Cu2 Pt1 Sc6 (space group Immm) by r²SCAN => computed energy gap 0.0 eV
Na1 Si1 (space group C2/c) by r²SCAN => m*_DOS (electrons) 0.77 m0, electron effective density of states (Nc) at 300 K 1.7e+19 per cm³, gap to the next-higher conduction band 0.01 eV, hole effective mass 0.76 m0, hole density-of-states effective mass 3.0 m0, effective density of states for holes at T = 300 K 1.3e+20 per cm³
Cr1 O8 Pa1 Si2 (space group I4̄m2) by r2SCAN+U => crystal density 5.71 g/cc
Mn4 Mo1 Zr1 (space group F4̄3m) by r²SCAN => ħω_p (intraband, unscreened) 1.68 eV, energy of the lowest-lying plasmon 16.81 eV, solar absorptivity of the opaque material 42 %, T_vis of a 10 nm film 17 %, average interband ε₂ between 800 and 2500 nm 43
As2 Sb1 Se3 Y6 (space group C2/m) by r2SCAN+rVV10 => distance between the nearest yttrium and arsenic atoms 2.84 Å, distance between the nearest yttrium and selenium atoms 2.87 Å, distance between the nearest yttrium and antimony atoms 2.97 Å
Cs(UO2)2(C2O4)2(OH)·H2O (space group P21/m) by HSE06 => computed direct band gap 4.28 eV, bandgap calculated with spin–orbit coupling (SOC) 3.99 eV, computed min. direct gap (incl. SOC) 3.99 eV
La2 Mg1 Sn8 (space group P4/mmm) by r²SCAN => computed energy gap 0.0 eV
Co1 Sc2 Zn3 (space group R3̄m) by r²SCAN => modulus of rigidity 58.6 GPa, Young's modulus 147 GPa, negative ratio of transverse to axial strain 0.26, crystal density 6.06 g/cc, hydrostatic bulk modulus 100 GPa, universal anisotropy index A^U 0.22
Mg2 Pd4 Y1 Zn1 (space group R3̄m) by r²SCAN => real part ε1 of the complex permittivity for 633 nm light -8.4, Im(ε) at 633 nm 13
CaLa2CoO6 (space group P-1) by r2SCAN+U => electron effective mass m* 21.00 m0
As1 Au1 Cl6 Fr2 (space group Fm3̄m) by r2SCAN+rVV10 => mean Bader atomic volume of francium 39.0 Å³, mean Bader atomic volume of arsenic 14.6 Å³, mean Bader atomic volume of gold 20.8 Å³, mean Bader atomic volume of chlorine 27.8 Å³
AmO₂(H₂AsO₄)₂·H₂O (space group C2/c) by r2SCAN+rVV10 => net spin moment 0.1 μB per atom
Au6 Ba1 Sn2 (space group P4/mmm) by r²SCAN => imaginary part of the dielectric constant due to interband transitions at 0.5 eV 39, imaginary part of the dielectric constant due to interband transitions at 0.75 eV 45, imaginary part of the dielectric constant due to interband transitions at 1 eV 33, imaginary part of the dielectric constant due to interband transitions at 1.25 eV 33, imaginary part of the dielectric constant due to interband transitions at 1.5 eV 25, imaginary part of the dielectric constant due to interband transitions at 2 eV 29
ZrNi2Ga4 (space group Pnma) by r²SCAN => distance between the nearest nickel and gallium atoms 2.39 Å, distance between the nearest zirconium and gallium atoms 2.81 Å
Ba2 N3 Ta1 (space group Cmce) by r²SCAN => energy offset between the first and second valence bands 0.01 eV
Ag2 Po1 (space group P2₁/c) by r²SCAN => mean Bader atomic volume of silver 20.3 Å³, mean Bader atomic volume of polonium 32.4 Å³